Computed values

sinoite (disilicon dinitride oxide), O_N center, charge -2, spin 1/2, about C1 symmetry, nucleus: O with 2 Si at 1.60 to 1.66 Å, 1.66 Å from the atom with the most spin; HSE06 (remark: this charge is never the stable one); p contribution to the site's PAW-sphere spin magnetisation 0.017 electrons